{"formula": "ClF3 on the fluorinated (001) surface of monoclinic HfO2 carrying 7.6 bridging F atoms per nm²", "case": "coverage 0.95 per nm², reacted: split into F2Cl (on O) and F (on Hf), 1 Cl-F bond opened", "xc": "RPBE-D3//r2SCAN+rVV10", "remark": "not checked against measurements; one of several forms of this termination; the surface is metastable, as it has a lower form; other products may be lower", "reactive adsorption energy relative to the gas-phase molecule (negative = exothermic) [eV]": -1.27}
{"formula": "SiH4 on clean Pd(111)", "case": "coverage 0.95 per nm², reacted: split into SiH (on Pd) and 3 × H (on Pd), 3 Si-H bonds opened", "xc": "RPBE", "remark": "the same calculation in r2SCAN+rVV10 missed its lab check", "reactive adsorption energy relative to the gas-phase molecule (negative = exothermic) [eV]": -2.45}
{"formula": "InMe3 adsorbed on fluorinated rutile SnO2(110), with 4.7 terminal F and 4.7 bridging F per nm²", "case": "coverage 0.78 per nm², reacted: split into InC2H6 (on F) and CH3 (on F), 1 In-C bond opened", "xc": "rev-vdW-DF2//r2SCAN+rVV10", "remark": "not checked against measurements; electrons probably enter the slab's conduction band, so it's sensitive to the cell and method; depends on the slab's thickness", "reactive adsorption energy relative to the gas-phase molecule (negative = exothermic) [eV]": -2.89}
{"formula": "CF2 adsorbed on Si(100)-(2×1), with one OH and one H on each dimer, and every OH on the same side of the row", "case": "coverage 0.85 per nm², reacted: CHF2 (with H from the surface, on O)", "xc": "RPBE-D3//r2SCAN+rVV10", "remark": "not checked against measurements; other products may be lower", "reactive adsorption energy relative to the gas-phase molecule (negative = exothermic) [eV]": -2.46}
{"formula": "SiCl4 adsorbed on bare zinc-blende ZnS(110)", "case": "coverage 0.82 per nm², reacted: split into SiCl3 (on S and Zn) and Cl (on Zn), 1 Si-Cl bond opened", "xc": "HSE06-D3//r2SCAN+rVV10", "remark": "the same calculation in r2SCAN+rVV10 missed its lab check; other products may be lower", "reactive adsorption energy relative to the gas-phase molecule (negative = exothermic) [eV]": -0.82}
{"formula": "SiH3(NMe2) adsorbed on hydroxylated wurtzite ZnO(10-10), with 3.0 terminal OH, 3.0 bridging OH and 3.0 H2O per nm²", "case": "coverage 0.75 per nm², reacted: SiC2H10N (with H from the surface, on O)", "xc": "ωB97M-V//r2SCAN+rVV10", "remark": "not checked against measurements; other products may be lower", "reactive adsorption energy relative to the gas-phase molecule (negative = exothermic) [eV]": -0.79}
{"formula": "N,N'-dimethyl-2,4-pentanediimine (enamine) adsorbed on α-cristobalite SiO2(101) with 4.9 single silanols per nm²", "case": "coverage 0.61 per nm², reacted: C7H15N2 (with H from the surface, unbound)", "xc": "RPBE-D3//r2SCAN+rVV10", "remark": "the same calculation in r2SCAN+rVV10 missed its lab check; other products may be lower", "reactive adsorption energy relative to the gas-phase molecule (negative = exothermic) [eV]": -1.21}
{"formula": "ClF3 on Si0.5Ge0.5(100) where every dimer has OH on its Si atom and H on its Ge atom, these alternating sides along the row", "case": "coverage 0.82 per nm², reacted: split into Cl (on Si) and 3 × F (on Si), 3 Cl-F bonds opened", "xc": "rev-vdW-DF2//r2SCAN+rVV10", "remark": "not checked against measurements; one random arrangement of the alloy; other products may be lower", "reactive adsorption energy relative to the gas-phase molecule (negative = exothermic) [eV]": -10.62}
{"formula": "CH2 adsorbed on hydroxylated anatase TiO2(001), with 4.7 terminal OH per nm²", "case": "coverage 0.78 per nm², reacted: CH3 (with H from the surface, on O)", "xc": "HSE06-D3//r2SCAN+rVV10", "remark": "not checked against measurements; the real surface's reconstruction is left out; other products may be lower", "reactive adsorption energy relative to the gas-phase molecule (negative = exothermic) [eV]": -3.70}
{"formula": "1,3-dimethylimidazol-2-ylidene adsorbed on Ru(0001), with a full layer of H in fcc hollows", "case": "coverage 0.99 per nm², reacted: C5H9N2 (with H from the surface, unbound)", "xc": "rev-vdW-DF2", "remark": "not checked against measurements; other products may be lower", "reactive adsorption energy relative to the gas-phase molecule (negative = exothermic) [eV]": -1.63}
{"formula": "BCl3 adsorbed on bare Ge(100), with buckled dimers (p(2×2))", "case": "coverage 0.78 per nm², reacted: split into BCl2 (on Ge) and Cl (on Ge), 1 B-Cl bond opened", "xc": "HSE06-D3//r2SCAN+rVV10", "remark": "the same calculation in r2SCAN+rVV10 missed its lab check; other products may be lower", "reactive adsorption energy relative to the gas-phase molecule (negative = exothermic) [eV]": -1.57}
{"formula": "SiH3(NEt2) adsorbed on bare RuAl(110)", "case": "coverage 1.00 per nm², reacted: split into SiC4H11N (on Al and Ru) and 2 × H (on Ru), 2 Si-H bonds opened", "xc": "r2SCAN+rVV10", "remark": "this method missed its lab check; other products may be lower", "reactive adsorption energy relative to the gas-phase molecule (negative = exothermic) [eV]": -4.25}
{"formula": "SiMe3(OMe) adsorbed on bare RuO2(110)", "case": "coverage 0.85 per nm², reacted: split into SiC3H9 (on O) and CH3O (on Ru), 1 Si-O bond opened", "xc": "vdW-DF2", "remark": "the same calculation in r2SCAN+rVV10 missed its lab check; other products may be lower", "reactive adsorption energy relative to the gas-phase molecule (negative = exothermic) [eV]": -1.93}
{"formula": "SiCl2 adsorbed on bare NiSi(010), in the setting Pnma, whose b is the shortest axis", "case": "coverage 0.89 per nm², reacted: split into SiCl (on Ni and Si) and Cl (on Si), 1 Si-Cl bond opened", "xc": "vdW-DF2", "remark": "not checked against measurements; the thin slab distorts; the surface is metastable, as it has a lower form; other products may be lower", "reactive adsorption energy relative to the gas-phase molecule (negative = exothermic) [eV]": -2.04}
{"formula": "HF adsorbed on bare amorphous Al2O3", "case": "coverage 0.90 per nm², reacted: split into F (on Al) and H (on O), 1 F-H bond opened", "xc": "rev-vdW-DF2//r2SCAN+rVV10", "remark": "not checked against measurements; one small patch, and a learned potential made the glass; other products may be lower", "reactive adsorption energy relative to the gas-phase molecule (negative = exothermic) [eV]": -2.43}
{"formula": "CF2 adsorbed on bare TiN(111), ending in Ti", "case": "coverage 1.08 per nm², reacted: split into CF (on Ti) and F (on Ti), 1 C-F bond opened", "xc": "r2SCAN+rVV10", "remark": "this method missed its lab check; the slab's magnetism is unchecked; the slab's magnetism is probably much exaggerated; other products may be lower", "reactive adsorption energy relative to the gas-phase molecule (negative = exothermic) [eV]": -6.50}
{"formula": "atomic Cl adsorbed on GaN(0001), with three Cl for every four top Ga atoms", "case": "coverage 0.95 per nm², reacted: on 1 Ga, Cl came loose from the slab, and in the surface 4 Ga-Cl bonds opened and 1 Ga-Cl bond formed", "xc": "r2SCAN+rVV10", "remark": "not checked against measurements; the slab has an unscreened polarization field; other products may be lower", "reactive adsorption energy relative to the gas-phase molecule (negative = exothermic) [eV]": -1.17}
{"formula": "H2O adsorbed on bare amorphous InGaZnO4", "case": "coverage 0.86 per nm², reacted: split into OH (on Ga and In) and H (on O), 1 O-H bond opened", "xc": "rev-vdW-DF2//r2SCAN+rVV10", "remark": "not checked against measurements; one small patch, and a learned potential made the glass; other products may be lower", "reactive adsorption energy relative to the gas-phase molecule (negative = exothermic) [eV]": -1.12}
{"formula": "SiCl4/AlN(10-10)-(OH,H) with one OH on every top Al and one H on every top N", "case": "coverage 1.08 per nm², reacted: split into SiCl3 (on O) and Cl (unbound), 1 Si-Cl bond opened", "xc": "HSE06-D3//r2SCAN+rVV10", "remark": "not checked against measurements; the surface is metastable, as it has a lower form; other products may be lower", "reactive adsorption energy relative to the gas-phase molecule (negative = exothermic) [eV]": -1.65}
{"formula": "HCl adsorbate on a bare m-ZrO2(-111) slab", "case": "coverage 0.75 per nm², reacted: split into Cl (on Zr) and H (on O), 1 Cl-H bond opened", "xc": "ωB97M-V//r2SCAN+rVV10", "remark": "not checked against measurements", "reactive adsorption energy relative to the gas-phase molecule (negative = exothermic) [eV]": -2.23}
{"formula": "tricarbonyl(2,3-dimethylbutadiene)ruthenium adsorbed on bare W(110)", "case": "coverage 0.88 per nm², reacted: split into RuC8H10O2 (on W) and CO (on W), 1 Ru-C bond opened", "xc": "r2SCAN+rVV10", "remark": "this method missed its lab check; other products may be lower", "reactive adsorption energy relative to the gas-phase molecule (negative = exothermic) [eV]": -6.02}
{"formula": "ZnMe2 adsorbed on bare β-Ga2O3(010)", "case": "coverage 0.73 per nm², reacted: split into ZnCH3 (on O) and CH3 (on Ga), 1 Zn-C bond opened", "xc": "RPBE-D3//r2SCAN+rVV10", "remark": "not checked against measurements; the surface is metastable, as it has a lower form; other products may be lower", "reactive adsorption energy relative to the gas-phase molecule (negative = exothermic) [eV]": -2.49}
{"formula": "NF3 on clean Cu(111)", "case": "coverage 1.14 per nm², reacted: split into NF (on Cu) and 2 × F (on Cu), 2 F-N bonds opened", "xc": "vdW-DF2", "remark": "the same calculation in r2SCAN+rVV10 missed its lab check; other products may be lower", "reactive adsorption energy relative to the gas-phase molecule (negative = exothermic) [eV]": -4.40}
{"formula": "HexSH adsorbed on bare θ-TaN(0001), ending in Ta", "case": "coverage 1.12 per nm², reacted: split into C6H13S (on Ta) and H (on Ta), 1 S-H bond opened", "xc": "rev-vdW-DF2", "remark": "the same calculation in r2SCAN+rVV10 missed its lab check; the surface is metastable, as it has a lower form; other products may be lower", "reactive adsorption energy relative to the gas-phase molecule (negative = exothermic) [eV]": -4.74}